ordered In$_{0.25}$Al$_{0.75}$P in P-43m, B$_{\mathrm{i}}$ center, atomically ordered alloy by r2SCAN → shortest B–P separation, defect charge +3 2.08 Å, shortest B–P separation, defect charge +2 1.99 Å, shortest B–P separation, defect charge +1 1.89 Å, shortest B–P separation, defect charge 0 1.89 Å, shortest B–P separation, defect charge -1 1.94 Å
ordered Ga$_{0.25}$Al$_{0.75}$P in P-43m, B$_{\mathrm{i}}$ center, atomically ordered alloy by r2SCAN → shortest B–P separation, defect charge +3 1.98 Å, shortest B–P separation, defect charge +1 1.89 Å, shortest B–P separation, defect charge 0 1.89 Å, shortest B–P separation, defect charge -1 1.83 Å